With r²SCAN, we obtain for tantalum iridium phosphide (Ta4Ir5P5) (space group I-4, #82) (at 6 GPa) (remark: doubtful) a me* of 0.50 m₀.
Calculations on ordered Hf0.5Ti0.5O2 (space group P4/nmm, #129) with HLE17 yield a me* of 1.75 m₀.
With r2SCAN+D3(BJ), we obtain for Bi4In4Se8TeS3 (space group Pm, #6) a me* of 0.16 m₀.
With optB88-vdW, we obtain for sodium strontium cobalt hydride (NaSrCoH6) (space group F-43m, #216) a me* of 0.75 m₀.